First-principles data

optB88-vdW//rev-vdW-DF2 gives the RuHF₄/Ru(0001) adsorption system (remark: the same calculation in rev-vdW-DF2 missed its lab check) a formation energy (against Ru(s), HF(g) and H2(g)) of -0.60 eV.
optB88-vdW//rev-vdW-DF2 predicts that the AlF₂/Mo(111) adsorption system (remark: the same calculation in rev-vdW-DF2 missed its lab check) has a formation energy (against Al(s), HF(g) and H2(g)) of -5.11 eV.
optB88-vdW//rev-vdW-DF2 predicts that COH adsorbed on Al/Ni-terminated NiAl(110) (remark: the same calculation in rev-vdW-DF2 missed its lab check) has a formation energy (against CH4(g), H2O(g) and H2(g)) of 2.20 eV.
HISS gives a substitutional fluorine impurity (F_O) in amorphous In-Ga-Zn-O of composition In:Ga:Zn = 3:1:1 (for E_F at the conduction band minimum and ½F₂ and ½O₂ reservoirs, at the oxygen site formerly bound to zinc at 2.00 and 2.06 Å and indium at 2.12 and 2.21 Å) (remark: a learned potential made the glass; not checked against measurements; one site in one model) a formation energy (charge +1) of -0.81 eV.
HSE06 (relaxed in HSE06) gives interstitial O in amorphous InGaZnO4 (at a site where it rests at charge 0 as a peroxide ion, with O bonded to Ga at 1.98 Å, Zn at 2.23 Å, In at 2.25 Å, and O bonded to Ga at 1.97 Å, Zn at 2.43 Å, Fermi level at the conduction band minimum, against ½O2) (remark: a learned potential made the glass; not checked against measurements, and a related check on crystals missed; one site in one model) a formation energy (charge 0) of 1.22 eV, a formation energy (charge -1) of -0.10 eV and a formation energy (charge -2) of -1.54 eV.
optB88-vdW//rev-vdW-DF2 predicts that Rh(CH3C(O)CHC(CH2)O)(acac)2 adsorbed on Rh(211) (acac: acetylacetonate) (remark: the same calculation in rev-vdW-DF2 missed its lab check) has a formation energy (against Rh(s), CH4(g), H2O(g) and H2(g)) of 12.02 eV.
r2SCAN+rVV10//rev-vdW-DF2 gives the Al(CH₃)Cl/Co(0001) adsorption system (remark: the same calculation in rev-vdW-DF2 missed its lab check; some starts fell apart, so it may be short-lived) a formation energy (against Al(s), CH4(g), HCl(g) and H2(g)) of -1.92 eV.
DFT-HSE06 predicts that F on O's site in amorphous In-Zn oxide (In:Zn = 1:1) (mean over 6 sites with 2 In + 1 Zn around the defect's anion, Fermi level at the conduction band minimum, against ½F2 and ½O2) (remark: a learned potential made the glass; not checked against measurements; some sites trap no further electrons) has a formation energy (charge +1) of -1.36 eV.